Computed values

Calculations on In on Hf's site next to N on O's site in monoclinic HfO2 (P21/c) (charge -1, spin 1/2, on the O site with 3 Hf at a mean 2.08 Å, about C1 symmetry, nucleus: In with 1 N at 2.11 Å and 5 O at 2.11 to 2.26 Å, part of the defect, 2.11 Å from the atom with the most spin) with r2SCAN on HSE06 geometries (remark: this charge is never the stable one) yield a ¹¹⁵In nuclear quadrupole coupling constant of -177 MHz and a spin-up minus spin-down electron count in the atom's Voronoi cell of -0.002 electrons.
Calculations on the band of the symmetric C-H stretch of CH3 bonded to O (3 modes per cell) at the reacting site before the step O-Hf(OMe)3* + H2S → O-Hf(OMe)2(SH)* + MeOH (earlier: Hf(OMe)4 monomer binds at O-H and loses OMe as MeOH) on (101) surface of α-cristobalite SiO2 with 4.9 Q³ silanols/nm² (1.6 nm² cell) with DFT (PBEsol) yield a mean bond length ⟨r⟩ of the stretching bonds of 1.106 Å.